DFT results

pristine TiN(100), C atom (in C9H24N3Zr; bonded to 2 H, N and C; C-N 1.45 Å, C-C 1.53 Å; one of 2 alike) of the adsorbed product of the step Zr(NEtMe)4 → Zr(NEtMe)3* + NEtMe*, coverage 0.86 × 10¹⁴ cm⁻²
functional: r²SCAN+rVV10
remark: the product may have lower forms
C-H bond distance: 1.10 Å
height z (z = 0 at the top heavy atom of the adsorbate-free surface): 3.4 Å

clean NiSi(010) (Pnma setting, b the shortest axis), C atom (bonded to H and 2 C, and to Si of the surface; one of 2 alike) of intact adsorbed CpH, coverage 0.89 × 10¹⁴ cm⁻²
functional: r²SCAN+rVV10
remark: the thin slab distorts; the surface is metastable, as it has a lower form
C-H bond distance: 1.09 Å
length of the shortest carbon–carbon bond: 1.52 Å
upper end of the C–C bond-length range: 1.53 Å
adsorbate–surface C–Si bond length: 1.91 Å
height z (z = 0 at the top heavy atom of the adsorbate-free surface): 1.9 Å